DFT results

When CH$_2$/Mo(110), clean surface (intact molecule, surface coverage 0.89 nm^-2) is calculated with rev-vdW-DF2, the shortest bond from adsorbate C to surface Mo is 2.19 Å.